formula	space group	case	functional	remark	result	experimental value
BaAgTe2	P4/nmm	-	DFT (r2SCAN)	-	calculated density 6.49 g/cm³; energy above the lowest-energy combination of other phases 44 meV/atom; cohesive energy 3.44 eV/atom; density of states at the Fermi level 0.12 per eV per atom	-
SmHfF7	P21	-	r2SCAN+rVV10	-	calculated density 5.45 g/cm³; energy above the lowest-energy combination of other phases 52 meV/atom	-
Nd2CdSb4	P-4m2	(1 1 0) facet	r2SCAN+rVV10	-	electron work function 4.47 eV	-
TaBe3	R-3m	(01-12) surface	DFT (r2SCAN)	-	electron work function 4.21 eV	-
SmCo9Si2	I41/amd	-	DFT (r2SCAN)	-	calculated density 8.25 g/cm³; energy above the lowest-energy combination of other phases 96 meV/atom; density of states at the Fermi level 0.70 per eV per atom	-
KAsSe2	Cc	-	hybrid DFT (HSE06)	-	theoretical minimum direct band gap 2.39 eV	-
pre-perovskite lead titanate	-	iron atom occupying a titanium lattice site	r2SCAN, against HSE06's band edges	-	position of the defect's donor level below E_CBM 2.50 eV; EA − EV 1.15 eV	-
AgSb2Te4	R-3m	-	r2SCAN+D4	-	calculated density 6.80 g/cm³; energy above the lowest-energy combination of other phases 0 meV/atom; density of states at the Fermi level 0.41 per eV per atom	-
GeSiSe4	I-4	-	DFT (r2SCAN)	-	average volume per atom 27.3 Å³/atom	-
marcasite-type ruthenium diarsenide	Pnnm	permittivity: HSE06	an optimally tuned hybrid with spin-orbit coupling and HSE06's permittivity	-	theoretical Eg 0.74 eV	band gap 0.8 eV
bismuth diselenide	R-3m	-	r2SCAN+D4	-	average volume per atom 27.8 Å³/atom	-
GaGeO3	P-31m	Mg on Ga's site	r2SCAN, against HSE06's band edges	-	EA − EV 0.85 eV; deepest defect energy level (above the VBM or below the CBM, whichever is closer) 0.85 eV; defect PL peak position 1.92 eV; classical barrier for nonradiative carrier capture 0.80 eV	-
Ti5Hg2C3	R-3m	-	DFT (r2SCAN)	-	theoretical Eg 0.00 eV	-
Tb2In3Pb3	P4mm	-	r2SCAN+rVV10	4f moments left out	net spin moment 0.00 μ_B/atom	-
niobium ditelluride	P63/mmc	(0001) facet	r2SCAN+rVV10	-	electron work function 5.18 eV	-
Nd5Ir2Pb	I4/mcm	-	DFT (r2SCAN)	4f moments left out; the magnetic order is undecided	net spin moment 0.07 μ_B/atom	-
HfZnGe2	P4/nmm	(0 0 1) facet	the study of adsorption in the RPA (on RPBE's orbitals and structures)	-	RPA site-preference energy of CO (top minus best other site) -0.50 eV	-
Gd6Zn23	Fm-3m	-	DFT (PBEsol)	-	average volume per atom 16.9 Å³/atom	-
CaAgP	P-62m	-	the study of doping limits (r2SCAN, against HSE06's band edges)	-	n-type doping limit below the CBM -0.21 eV; E_pin(p-type) − E_VBM -0.86 eV	-
Rb2W(O2)4	P21/c	-	r2SCAN+rVV10	-	conduction-band density of states effective mass 9.86 mₑ; hole DOS mass 11.37 mₑ; minimum energy separation to the next conduction band for states near the CBM 0.00 eV; smallest principal value of the conduction-band effective mass tensor 10.52 mₑ; energy of the lowest opposite-spin conduction state above the conduction band minimum 0.00 eV; energy separation to the next conduction band at the CBM 0.03 eV	-
NaScP2S6	Fdd2	-	DFT (r2SCAN)	-	conduction-band density of states effective mass 4.44 mₑ; hole DOS mass 11.07 mₑ; minimum energy separation to the next conduction band for states near the CBM 0.00 eV; smallest principal value of the conduction-band effective mass tensor 1.63 mₑ; largest principal value of the conduction-band effective mass tensor 17.56 mₑ; energy of the lowest opposite-spin conduction state above the conduction band minimum 0.00 eV	-
half-Heusler DyPtBi	-	nitrogen at an interstitial site	revTPSS	4f moments left out	ΔV_rel(N_i) 12.0 Å^3; change in total cell magnetisation on addition of one nitrogen atom 0.00 μB	-
TiSe5	Cmcm	(0 4 1) facet	r2SCAN+rVV10	-	surface formation energy 0.24 J m-2	-
H-type La2Si2O7	P-1	-	DD-r2SCANH with spin-orbit coupling	-	Eg^dir − Eg (DD-r2SCANH) 0.03 eV	-
Cd4ZnTe5	R3m	(01-120) facet	band alignment in G0W0 (on r2SCAN's bands)	-	ionization energy (G0W0) 6.22 eV; electron affinity χ of the lowest-energy surface from G_0W_0 4.44 eV	-
Bi5CuS8	C2	-	r2SCAN+rVV10	-	calculated density 6.69 g/cm³; energy above the lowest-energy combination of other phases 10 meV/atom; cohesive energy 3.38 eV/atom	-
Cu2GaAlSe4	I-4	-	DD-r2SCANH with spin-orbit coupling	-	Eg^dir − Eg (DD-r2SCANH) 0.00 eV	-
Sc3ZrN3	I-43m	bromine at an interstitial site	DFT (r2SCAN)	with one N atom pushed out of its site, with the framework broken	Br–host binding energy for a single guest atom -0.52 eV	-
CaAg2Bi2	Cmcm	-	DFT (r2SCAN)	-	calculated density 8.77 g/cm³; energy above the lowest-energy combination of other phases 60 meV/atom; cohesive energy 2.81 eV/atom; density of states at the Fermi level 0.46 per eV per atom	-
CaNi4O8	R-3m	-	r2SCAN+U+rVV10	-	average volume per atom 11.8 Å³/atom	-
La8RuV7O32	P1	-	hybrid DFT (HSE06)	-	average volume per atom 14.0 Å³/atom	-
LaAgF4	P4/mmm	-	DFT (r2SCAN)	-	shear modulus 24 GPa; Young's modulus E 65 GPa	-